Formula; Symmetry; Case; Theory; Remark; Result; expt.
graţianite (Bi2MnS4); -; neutral Bi vacancy (V_Bi) (6-fold site), simulation box of 28 atoms; DFT (LDA); not the ground state; calculated gap between filled and empty levels 0.000 eV; -
ordered CdSe0.2Te0.8; Imm2; (010) slab, 11.3 Å thick; DFT-r2SCAN; -; electron affinity 4.0 eV; -
Na2S3SbScSe; Pm; -; PET-OMat-S+D3(BJ) (machine-learned potential); -; "transverse speed of sound in a polycrystal 2.926 km/s; elastic Debye temperature 347.3 K"; -
ordered SnS1.6Se0.4; C2/m; atomically thin sheet, 2 monolayers; HSE06+D3(BJ); -; electron affinity 5.0 eV; -
Co2Ni4Zr; I4/mmm; -; DFT-HSE06; -; "density of states within about 0.2 eV of the Fermi level 0.469 states/eV per atom; spin polarisation near the Fermi level -30.03 %; largest spin moment on one atom 2.122 μB"; -
BaNi2Si; Pmmn; -; DFT-HSE06; doubtful: it includes the strain energy of another functional's geometry; energy of formation -0.5 eV/atom; -
B1 hafnium nitride; -; -; r²SCAN+D3(BJ); -; density of states within about 0.4 eV of the Fermi level 0.298 states/eV per atom; -
PbSeSnTe; I-4m2; -; DFT-PBEsol; doubtful: two programs disagree under PBEsol; extinction coefficient at 589 nm 5.425; -
C2GaSnZr4; P-6m2; -; PET-OMAD-S (machine-learned potential); without LO-TO splitting; top optical phonon 576 cm-1; -
beryllium oxide; P63/m; (0001) slab, 8.3 Å thick; DFT (LDA); -; electron affinity 1.8 eV; BeO (P63mc): electron affinity 1.5 eV
rock-salt cerium antimonide; -; (001) slab, 12.5 Å thick; DFT-r2SCAN; -; work function 3.9 eV; -
ordered Ga0.75Al0.25P0.5Sb0.5; C2; neutral Al vacancy (V_Al), relative to the pure elements, supercell of 32 atoms; DFT-PBEsol; -; defect formation energy 2.8 eV; -
TiW4; I4/m; (110) slab, 14.9 Å thick; MS-PBEl; -; work function 4.0 eV; -
Al2CoRh; Fm-3m; (110) slab, 12.3 Å thick; SevenNet-l3i5 (machine-learned potential); -; surface energy 1.7 J/m2; -
MnV10; C2/m; (100) slab, 6.9 Å thick; r²SCAN+rVV10; -; work function 4.0 eV; -
Nb8Pd; I4/mmm; neutral Pd-on-Nb antisite (8-fold site), 27-atom cell; DFT-HSE06; -; density of states within about 0.4 eV of the Fermi level 0.774 states/eV per atom; -
ZrTi3Fe4; P4/mmm; neutral Fe-on-Ti antisite (site 3 of 3), 32-atom cell; DFT-PBEsol; -; "density of states within about 0.4 eV of the Fermi level 0.542 states/eV per atom; spin polarisation near the Fermi level 10.87 %; net spin moment of the cell 4.801 μB; largest spin moment on one atom 2.872 μB"; -
ordered Mg0.4Cd0.6S0.8Se0.2; R3m; -; HSE12s; -; calculated band gap 2.2 eV; -
AuCu2Zn; I-4m2; (100) slab, 9.4 Å thick; WC; doubtful: it includes the strain energy of another functional's geometry; surface energy 1.5 J/m2; -
MgSc3In; Cmcm; (010) surface, 10.3 Å film; LDA (VWN); -; calculated band gap 0.0 eV; -
ClSbSe; P3m1; atomically thin sheet, 1 monolayer; HSE12; -; calculated band gap 2.2 eV; -
NiPd2; I4/mmm; neutral H interstitial defect (H_i), simulation box of 27 atoms; r²SCAN+rVV10; doubtful: the cells may be in different spin or electronic states, so their differences needn't come from the stated change; "density of states within about 0.4 eV of the Fermi level 0.833 states/eV per atom; spin polarisation near the Fermi level -59.36 %; largest spin moment on one atom 1.128 μB"; -
LaMgNi2Si2; P-3m1; -; DFT-PBEsol; without LO-TO splitting; top optical phonon 358 cm-1; -
nickel aluminate; I41/amd; Rh incorporated on the Al sublattice (Rh_Al), 1/8 substitution; DFT-HSE06; -; "net spin moment of the cell 8 μB; largest spin moment on one atom 1.727 μB"; -